At the rev-vdW-DF2 level, Al(CH3)2Cl on Al/Rh-terminated RhAl(110) in the presence of preadsorbed rhodium (15.8 × 10¹⁴ atoms/cm²) (simulation cell of 1.01 nm² in the surface plane) (remark: an adsorbed state may be short-lived; it may split as it lands) shows a smallest bond length between Al of the adsorbate and Rh of the surface of 2.44 Å, a smallest bond length between C of the adsorbate and Rh of the surface of 2.12 Å, a smallest bond length between Cl of the adsorbate and Rh of the surface of 2.50 Å, a longest Al–C bond in the adsorbed species of 2.42 Å and an Al–Cl bond distance in the adsorbate of 2.48 Å.